Calculated properties

crystal	symmetry	method	result
triclinic ZrS2IBr	P-1	r2SCAN+rVV10 shifted to the HSE06 gap	n(589 nm) at 16° from c 2.50; index of refraction at 589 nm along a principal axis tilted 29° from b 2.53; refractive index for 589 nm light polarised at an angle of 57° to the a-axis 2.67
monoclinic potassium dysprosium bismuth selenide K3DyBi2Se6	C2/m	r2SCAN+rVV10 shifted to the HSE06 gap	index of refraction at 589 nm for light polarized perpendicular to the ab-plane 2.76; a-axis refractive index at 589 nm 3.18; index of refraction for b-polarized light (589 nm) 3.18
triclinic C6H12Li2O12S2	P-1	r2SCAN+rVV10 shifted to the HSE06 gap	refractive index for 589 nm light polarised at an angle of 48° to the a-axis 1.55; index of refraction at 589 nm along a principal axis tilted 19° from b 1.79; n(589 nm) at 46° from c 1.81
Li5PaS5	C2/m	r2SCAN shifted to the HSE06 gap	refractive index for 589 nm light polarised at an angle of 29° to the a-axis 2.34; n(589 nm) at 49° from c 2.37; index of refraction for b-polarized light (589 nm) 2.39
Li(NH3)2Br	C2/c	r2SCAN+rVV10 shifted to the HSE06 gap	index of refraction for b-polarized light (589 nm) 1.56; refractive index for 589 nm light polarised at an angle of 13° to the a-axis 1.58; n(589 nm) at 23° from c 1.59
SrBi2Nb2O9	Cmc21	r2SCAN shifted to the HSE06 gap	a-axis refractive index at 589 nm 2.34; index of refraction for b-polarized light (589 nm) 2.35; refractive index along the c axis at 589 nm 2.33
orthorhombic CaAlPO	Pmc2_1	r2SCAN shifted to the HSE06 gap	a-axis refractive index at 589 nm 2.46; index of refraction for b-polarized light (589 nm) 2.31; refractive index along the c axis at 589 nm 2.30
tetragonal CuAsO4	I4_1md	r2SCAN shifted to the HSE06 gap	refractive index for 589 nm light polarised normal to the c axis 3.75; refractive index along the c axis at 589 nm 3.20
triclinic magnesium vanadium fluoride MgVF6	P-1	r2SCAN+U shifted to the HSE06 gap	index of refraction at 589 nm along a principal axis tilted 55° from b 1.54; refractive index for 589 nm light polarised at an angle of 27° to the a-axis 1.56; index of refraction at 589 nm along a principal axis tilted 47° from b 1.57
monoclinic francium antimonide FrSb2	C2/m	r2SCAN+rVV10 shifted to the HSE06 gap	refractive index for 589 nm light polarised at an angle of 22° to the a-axis 3.03; n(589 nm) at 38° from c 3.80; index of refraction for b-polarized light (589 nm) 4.63
Sr2AgN	R-3m	r2SCAN+rVV10 shifted to the HSE06 gap	refractive index for 589 nm light polarised normal to the c axis 2.29; refractive index along the c axis at 589 nm 4.90
monoclinic strontium hafnium sulfide Sr2HfS4	P2_1/m	r2SCAN+rVV10 shifted to the HSE06 gap	index of refraction for b-polarized light (589 nm) 2.28; n(589 nm) at 6° from c 2.29; refractive index at 589 nm nearly normal to the bc plane 2.34